brookite TiO2 [Pbca], (010) surface, 4.6 Å film; GGA-PBE; specific surface energy: 0.59 J m⁻²; vs experiment: TiO2 (brookite, Pbca): mean surface energy = 1 J/m² (calorimetry)
rhombohedral MgHgSeTe (11-20) [#160], 4.4 Å slab; SevenNet-l3i5 (machine-learned potential); specific surface energy: 0.16 J m⁻²
monoclinic Mo4Re (100) [#12], 12.7 Å slab; optB88-vdW (remark: doubtful: it includes the strain energy of another functional's geometry); specific surface energy: 3.21 J m⁻²
Ru (10-10), 14.0 Å slab; SevenNet-l3i5 (machine-learned potential); specific surface energy: 2.82 J m⁻²